DFT results

At the r²SCAN level, ScRuCu₄ in F-43m shows a density of states at the Fermi level of 0.62 per eV per atom.